BrCu6O8Y (space group Fm-3m) by DFT-r2SCAN -> average Bader volume per Y atom 11.2 Å³, average Bader volume per Cu atom 10.4 Å³, average Bader volume per Br atom 31.3 Å³, average Bader volume per O atom 11.2 Å³
BaZnGa (space group Cmce) by DFT-r2SCAN -> average Bader volume per Ba atom 30.5 Å³, average Bader volume per Zn atom 26.0 Å³, average Bader volume per Ga atom 29.5 Å³
GaTaO4 (space group Pbcn) by DFT-r2SCAN -> average Bader volume per Ga atom 6.7 Å³, average Bader volume per Ta atom 9.1 Å³, average Bader volume per O atom 11.9 Å³
Al3PZr5 (space group P63/mcm) by DFT-r2SCAN -> average Bader volume per Zr atom 17.1 Å³, average Bader volume per Al atom 24.5 Å³, average Bader volume per P atom 20.2 Å³
K2AgGa3F12 (space group R-3m) by DFT-r2SCAN -> average Bader volume per K atom 22.2 Å³, average Bader volume per Ag atom 18.6 Å³, average Bader volume per Ga atom 6.4 Å³, average Bader volume per F atom 14.7 Å³
PtTiZr2 (space group P4/mmm) by DFT-r2SCAN -> average Bader volume per Zr atom 17.6 Å³, average Bader volume per Ti atom 16.4 Å³, average Bader volume per Pt atom 25.9 Å³
C16H14O2S (space group P-1) by r2SCAN+rVV10 -> average Bader volume per C atom 10.4 Å³, average Bader volume per H atom 6.1 Å³, average Bader volume per O atom 16.8 Å³, average Bader volume per S atom 26.1 Å³
HfRh4Zn2Al (space group P4/mmm) by DFT-r2SCAN -> average Bader volume per Hf atom 11.8 Å³, average Bader volume per Rh atom 18.4 Å³, average Bader volume per Zn atom 11.0 Å³, average Bader volume per Al atom 5.8 Å³
Li2O (space group P42/mnm) by DFT-r2SCAN -> average Bader volume per Li atom 3.2 Å³, average Bader volume per O atom 21.6 Å³
Ta6IrSb (space group Pm-3) by DFT-r2SCAN -> average Bader volume per Ta atom 16.0 Å³, average Bader volume per Ir atom 23.5 Å³, average Bader volume per Sb atom 22.1 Å³
O7PVZn2 (space group Cm) by DFT-r2SCAN -> average Bader volume per Zn atom 9.4 Å³, average Bader volume per V atom 7.0 Å³, average Bader volume per P atom 2.7 Å³, average Bader volume per O atom 13.7 Å³
Au3SiY2 (space group Fmmm) by DFT-r2SCAN -> average Bader volume per Y atom 15.1 Å³, average Bader volume per Au atom 25.8 Å³, average Bader volume per Si atom 18.7 Å³